GaN(10-10) from a bare start, with 3.0 N per nm² substituted, each by 3 F, surface area of 0.99 nm² per cell by RPBE//r2SCAN+rVV10 -> shift of the vacuum level from the unmodified surface (against the potential deep in the slab) 3.19 eV
clean TiO2-terminated tetragonal SrTiO3(001) surface after substitution of 9.9 O nm⁻² by 2 F each, surface area of 1.21 nm² per cell by HSE06//r2SCAN+rVV10 (remark: a rebuilt layer, which a real surface needn't reach; the slab may be too thin) -> shift of the vacuum level from the unmodified surface (against the potential deep in the slab) 0.93 eV
Ge(100)-(2×1), with one H on each dimer atom, after replacing 6.3 H per nm² by Cl, 1.28 nm² cell by r2SCAN+rVV10 (remark: this method missed its lab check on level shifts) -> shift of the vacuum level from the unmodified surface (against the potential deep in the slab) 1.58 eV
4H-SiC(000-1), with one H on each top C atom, after replacing 1.0 H per nm² by Br, 0.98 nm² cell by RPBE//r2SCAN+rVV10 (remark: on the hexagonally stacked one of this polytype's two terraces; r2SCAN+rVV10 missed its lab check on level shifts) -> shift of the vacuum level from the unmodified surface (against the potential deep in the slab) 0.45 eV
Si(110)-H surface with 9.6 nm⁻² of additional adsorbed H on top of one H per top Si atom, surface area of 1.25 nm² per cell by rev-vdW-DF2//r2SCAN+rVV10 (remark: a rebuilt layer, which a real surface needn't reach; r2SCAN+rVV10 missed its lab check on level shifts) -> shift of the vacuum level from the unmodified surface (against the potential deep in the slab) 0.07 eV
anatase TiO2(001) fluorinated to 4.7 terminal F per nm², following replacement of 3.1 O per nm² with 2 F apiece, surface area of 1.28 nm² per cell by RPBE//r2SCAN+rVV10 (remark: a rebuilt layer, which a real surface needn't reach) -> shift of the vacuum level from the unmodified surface (against the potential deep in the slab) 0.27 eV